ruthenium iridium silicide (RuIrSi) (Pnma) by time-dependent r2SCAN → TDDFT principal electron energy-loss peak position 27.9 eV
GaLaGeO₅ (Pbam), wavelength: 193, thickness: 1200, diameter: 40, bias: 3, gap: G0W0, bands: semilocal by AMSET (on r2SCAN's bands) → electron drift mobility in the photodiode 118.9 cm2/V·s, hole mobility in the photodiode 4.7 cm2/V·s
TaLuPbSrO₆ (P2₁) by HSE06 → theoretical energy band gap 4.88 eV
Hf-Ta-Pt compound Hf₂TaPt₆ (P4/mmm) by r²SCAN → bulk modulus K 245 GPa
Mg₈Se₂S₁₃ (R3) by HSE06 → formation energy -1.02 eV per atom
strontium tantalum oxide (Sr₃Ta₂O₈) (I4₁/a) by r²SCAN → modulus of elasticity in shear 52 GPa, Young's modulus E 135 GPa
calcium iron arsenide (CaFe₂As₂) (P-3m1), double counting: fixed, bands: r2scan, kelvin: 600 by r2SCAN+DMFT at 600 K with a fixed double counting → sensitivity of the electrical resistivity to a factor-of-ten decrease in the assumed scattering rate 2 %, thermoelectric power factor S²σ of the paramagnetic phase at 600 K from DMFT 0.7 μW/(cm K²), κ_e(600 K) from paramagnetic DMFT 3.9 W/(m·K)
Y₂Pb₃Si₃O₁₂ (P6₃/m), (0001) slab by r²SCAN → surface energy 0.78 J/m²
Y2Zr2O7 (Fd-3m) by r²SCAN → formation energy -3.78 eV per atom [expt.: Y2Zr2O7 (Fm-3m): formation enthalpy -985.18 kcal/mol, or -3.8838 eV/atom (298 K)]
Be5Te4Se (R3m), temperature: 300, mass of: Be, mass: 5.0 by Boltzmann equation in r2SCAN+rVV10, with Be's mass set to 5 → orientation-averaged phonon thermal conductivity at room temperature from the Boltzmann transport equation using r²SCAN and a modified mass for one element 47.46 W/(m·K), phonon thermal conductivity κ_ph in the highest-κ direction at room temperature, from the Boltzmann equation with r2SCAN and a modified mass for one element 52.69 W/(m·K), κ_lat along the lowest-conductivity axis (T = 300 K, BTE, r²SCAN, mass of one atomic species changed) 36.99 W/(m·K), r2SCAN-BTE phonon thermal conductivity anisotropy factor (highest/lowest direction) at room temperature after changing the atomic mass of one element 1.42, isotopically pure average lattice thermal conductivity at room temperature (r2SCAN, BTE, one element's mass changed) 66.68 W/(m·K), mean phonon Γ/ω at room temperature (r2SCAN BTE, atomic mass of one species altered) 0.53 %
MgBiLaSiO₆ (P2₁), gap: HSE06 by r2SCAN with the gap of HSE06, with independent particles → highest principal refractive index n_max (λ → ∞) 2.17, effective single-oscillator energy 8.6 eV
sodium strontium copper antimonide (NaSrCu₂Sb₂) (P-3m1), spin-orbit: if heavy by the bands' velocities (r2SCAN, with PBEsol's spin-orbit correction) → bare plasma frequency from the r2SCAN functional, after any correction for spin-orbit effects 3.62 eV
MgAg₂GeTe₄ (Pc) by phonons at Γ and the response to a field (r2SCAN+rVV10) → ε_s (AMSET input) 10.7, polar phonon effective energy ħω_eff 22 meV
cobalt gold oxide (CoAuO₂) (R-3m), wavelength: 500, thickness: 600, diameter: 10, bias: 0.5, gap: HSE06, bands: semilocal by a photodiode's simulation (drift-diffusion, with HSE06's gap and AMSET on r2SCAN+U's bands) → bandwidth (BW) as a photodiode 38.08 GHz, QE at 500 nm 100 %, product of 3 dB bandwidth and QE 38.08 GHz, saturation photocurrent per unit area 3226.4 A/cm²
Fe-Co-Ni-Ga compound Fe₃Co₄Ni₈Ga (I4/mmm) by r²SCAN → density 8.93 g/cm³, decomposition energy ΔE_d (compound minus competing phases) 57 meV/atom, atomisation energy per atom 4.67 eV per atom, total DOS at the Fermi energy 0.70 per eV per atom
VCuCs₂Te₃S (P-1) by HSE06 → theoretical energy band gap 1.57 eV
copper rhodium oxide (CuRhO₂) (P6₃/mmc), temperature: 300, mass of: Rh, mass: 45.0 by Boltzmann equation in r2SCAN+U, with Rh's mass set to 45 → relative coherence contribution to the lattice thermal conductivity at room temperature (BTE, r2SCAN+U, mass of one element modified) 0.22 %, four-phonon scattering fraction for heat-carrying phonons at room temperature (BTE, r2SCAN+U, one element's mass changed) 13.7 %, phonon MFP at 50% κ_L accumulation at room temperature from the r2SCAN+U BTE with the atomic mass of one element modified 84.3 nm, a-axis phonon thermal conductivity κ_ph at room temperature (Boltzmann transport, r2SCAN with Hubbard U, one element's mass artificially changed) 84.69 W/(m·K), lattice thermal conductivity along the b axis at room temperature (BTE, r2SCAN+U) with the atomic mass of one element modified 84.69 W/(m·K), κ_L along c at room temperature (r2SCAN+U BTE, modified mass for one element) 79.31 W/(m·K)
yttrium tantalum iridium antimonide (YTaIr₂Sb₂) (Pmm2) by r²SCAN → density 11.54 g/cm³, atomisation energy per atom 6.06 eV per atom
Ba2Cu2O5 (Pna21) by r2SCAN+U → κ_L along a at room temperature (BTE, r2SCAN+U) 2.10 W/(m·K), r2SCAN+U phonon thermal conductivity in the b direction at room temperature from the Boltzmann transport equation 2.58 W/(m·K), κ_ph ∥ c (300 K, BTE, r2SCAN with Hubbard U) 2.28 W/(m·K), maximum directional κ_L at room temperature from the r2SCAN+U phonon Boltzmann transport equation 2.58 W/(m·K), Λ_50 (r2SCAN+U phonon BTE, 300 K) 37.3 nm, average lattice thermal conductivity of the isotopically pure crystal at room temperature (BTE, r2SCAN+U) 2.34 W/(m·K)
Hf-Al compound Hf₆Al₇ (R-3m) by r²SCAN → total magnetic moment per atom 0.00 μB/atom
CsGeI3 (R3m) by r2SCAN+rVV10 → total magnetic moment per atom 0.00 μB/atom
palladium bromide (PdBr₂) (Pnma) by r2SCAN's bands fitted to HSE06's (with spin-orbit coupling) → band gap used in the calculation (HSE06 with spin-orbit coupling) 2.01 eV
Ti3Nb2C3N2 (R3m) by r²SCAN → formation energy -1.25 eV per atom
Zn5SeS4 (I-4) by r²SCAN → mean atomic volume 20.2 Å³ per atom